crystal  space group  system  theory  remark  result
amorphous In-Zn mixed oxide with a molar In-to-Zn ratio of 1:3  -  Zn atom (bonded to 4 O; 2.24 Å from the defect) at an O vacancy (charge 0; the missing O was bonded to 1 In and 3 Zn; nearest metals Zn at 1.7 Å, In at 1.9 Å, Zn at 1.9 Å, Zn at 2.2 Å and Zn at 3.0 Å)  DFT (r2SCAN)  not checked against measurements; a learned potential made the glass; it may ionize in a larger cell; with the core hole its sign may differ  initial-state Zn 1s binding-energy shift (relative to its element's mean in the defect-free film) 0.14 eV; initial-state Zn 1s binding-energy shift (relative to the same atom without the defect) -0.16 eV
bare Ru(0001) slab  -  surface Ru atom (bonded to H and 9 Ru, and to S of the adsorbate; 0.1 Å above the adsorbate-free surface's top heavy atom) beside the adsorbed product of the step EtSH → SEt* + H* (EtSH dissociates at a bond to H), 0.99 nm⁻² coverage  r2SCAN on r2SCAN+rVV10 geometries  the product may have lower forms  Bader charge of Ru (ground state) 0.12 e; Bader charge of Ru (with the core hole, counting its charge) -0.19 e
a rearranged form of bare β-Si3N4(0001), after replacing 4.0 N per nm² by 3 F each  -  1.50 nm² cell  r2SCAN+rVV10  a rebuilt layer, which a real surface needn't reach  highest occupied level of the slab's upper half (relative to vacuum) -7.74 eV; lowest unoccupied level of the slab's upper half (relative to vacuum) -2.06 eV
w-Ga0.75Sc0.25N:In with In at 12.5% of cation sites  -  unstressed single-domain crystal, disorder represented by a single Ga30Sc12In6N48 quasirandom cell  DFT (LDA)  not checked against measurements  elastic constant C11 285 GPa; elastic constant C12 142 GPa; elastic constant C13 123 GPa; elastic constant C33 253 GPa; elastic constant C44 73 GPa
a (001) superlattice of rutile TiO2 and HfO2  -  1 and 1 cation planes in turn, stress-free, space group Cmm2, the ideal rutile cell's axes a ≤ b  r2SCAN+rVV10  not checked against measurements  lattice constant a 4.699 Å; lattice constant b 4.699 Å; lattice constant c 3.125 Å; volume per formula unit 34.49 Å³; largest deviation of a cell angle from 90° 1.2 degrees
cubic cobalt disilicide  Fm-3m, no. 225  unsupported (111) film with a thickness of 1.84 nm, made, 18 atomic layers, Si termination top and bottom, bulk-truncated d_12(Si–Co) = 0.77 Å, ordered O adatoms (8.2 nm⁻²) on the top face only  DFT (r2SCAN)  this method missed its lab check on elements' work functions  work function (mean of the top and bottom faces) 6.18 eV
amorphous 5:1:6 indium-gallium-zinc oxide  -  In atom (neighbours O at 2.04, 2.05, 2.07 and 2.17 Å; nearest metal Zn at 2.92 Å; 2.27 Å from the defect) at an O vacancy (charge +1; the missing O was bonded to 1 In and 2 Zn; nearest metals Zn at 1.9 Å, Zn at 1.9 Å, In at 2.3 Å, Zn at 2.8 Å and Zn at 3.1 Å)  LAK on r2SCAN geometries  a learned potential made the glass; it may ionize in a larger cell; this form is never the stable one in HSE06  net s spin on the atom (in its PAW sphere) 0.005 electrons; net p spin on the atom (in its PAW sphere) 0.006 electrons; net d spin on the atom (in its PAW sphere) 0.005 electrons
w-AlN:Sc with Sc at 16.7% of cation sites  -  (0001) film, biaxial strain ε = +2%, one quasi-random cation arrangement in an Al40Sc8N48 cell  DFT (LDA)  the same calculation in r2SCAN+rVV10 missed its lab check  electromechanical coupling kt² 25.5 %
S interstitial at the asymmetric Σ75 (3 -4 0)/(2 -11 10) grain boundary in bcc Mo (52.2°)  -  MLIP stability rank 13/93 (rank 1 most stable), solute coverage 0.67 atoms/nm²  DFT (r2SCAN)  -  shortest S-Mo distance 2.29 Å; Bader charge of the S solute -1.23 e; Voronoi volume of the S solute 13.2 Å³
an O vacancy near the interface of HfSiO4 on Si(001)  -  0.4 Å into the amorphous HfSiO4 from interface 1, the upper (001) face of Si against HfSiO4, at a site bonded to 1 Hf + 1 Si, Fermi level at the VBM of Si, against O2 molecules  HISS  one site in one model; not checked against measurements  formation energy (charge +1) 5.00 eV; formation energy (charge 0) 5.15 eV
wurtzite aluminum nitride  P63mc, no. 186  C–Li defect pair (C_{N}–Li_{Al}), ground-state structure at each charge state q  DD-r2SCAN  the pair may not be bound; not checked against measurements  transition level above valence band (-2/-3) 4.71 eV; pressure coefficient of the transition level's height above the valence band (-2/-3) 13 meV/GPa; pressure coefficient of the transition level's depth below the conduction band (-2/-3) 30 meV/GPa
gas-phase dissociative electron attachment e⁻ + ZnCl2(NCMe) → ZnCl(NCMe) + Cl⁻  -  NCMe: acetonitrile  B2GP-PLYP-D3(BJ)//ωB97X-D3(BJ)  not checked against measurements  thermochemical threshold energy at 0 K 1.05 eV
amorphous Al2O3 with 7.2 OH per nm²  -  MoCl5 adsorbed on a full inhibitor layer of iodoethane (bound by EtI + H* → C2H5* + HI; 4.5 per nm²), less one molecule per cell,, 1.11 nm² cell  rev-vdW-DF2//r2SCAN+rVV10  not checked against measurements; a better pose may have been missed; one patch of a glass that a learned potential made; the slab has a lower form  molecular adsorption energy (negative if bound) -0.62 eV
orthorhombic La2Rh3Si5  Ibam, no. 72  geometry optimized at the r²SCAN level, axis convention c < a < b  DFT (PBEsol)  -  mean Fermi velocity 3.09 ×10⁵ m/s
amorphous Ga-Zn mixed oxide with a molar Ga-to-Zn ratio of 1:1  -  O atom (neighbours Zn at 1.88 Å (which has 4 O), Zn at 1.88 Å (3 O), Zn at 1.88 Å (4 O); 3.33 Å from the defect) at an O vacancy (charge +1; the missing O was bonded to 1 Ga and 3 Zn; nearest metals Zn at 1.6 Å, Zn at 1.7 Å, Zn at 2.4 Å, Ga at 3.1 Å and Ga at 3.3 Å)  HSE06 on r2SCAN geometries  not checked against measurements; a learned potential made the glass; this form is never the stable one in HSE06  isotropic ¹⁷O hyperfine coupling -41.7 MHz; principal ¹⁷O hyperfine value (smallest in size) -32.7 MHz; principal ¹⁷O hyperfine value (middle in size) -33.3 MHz; principal ¹⁷O hyperfine value (largest in size) -59.0 MHz
alpha-MgPd3  I4/mmm  r2SCAN structure  LAK  -  product ρλ of resistivity and mean free path (constant mean free path, along a) 11.5 ×10⁻¹⁶ Ω m²; product ρλ of resistivity and mean free path (constant mean free path, along c) 19.8 ×10⁻¹⁶ Ω m²; product ρλ of resistivity and mean free path (constant mean free path, from the conductivity's mean over directions) 13.4 ×10⁻¹⁶ Ω m²